Computed values

Formula & Method & Shortest bond from adsorbate C to surface Rh [Å] & Longest C-C bond length within the adsorbate [Å] & Longest C-H bond length within the adsorbate [Å] \\
\hline
CHCCCHCHC on Rh(211) & rev-vdW-DF2 & 1.92 & 1.44 & 1.10 \\